Calculated properties

| Crystal | Symmetry | Theory | Computed band gap Eg [eV] |
|---|---|---|---|
| Cu₄GeP₁₀ | R3m | r²SCAN | 0.24 |
| aluminum thiophosphate | P222 | GW (G0W0 from r2SCAN) | 4.77 |
| Rb3I2Br | Immm | HSE | 4.92 |
| Al₄BaCaO₈ | P3̄1m | r²SCAN | 5.36 |
| CsO₃Pa | Pm3̄m | HSE | 4.78 |
| C₁₄H₁₁ClN₄O₂S | P1̄ | HSE | 2.95 |
| BeTe₂Zn | P3m1 | r2SCAN+rVV10 | 2.08 |
| C4H12Cl2CoN20 | P4nc | r2SCAN+rVV10 | 2.18 |
| titanium orthosilicate | F4̄3m | HSE | 5.86 |
| Ag3In | P63/mmc | r²SCAN | 0.00 |
| BaFe₂O₁₄P₄ | C2/c | HSE | 3.80 |
| BaIr2P2 | P3221 | HSE | 0.47 |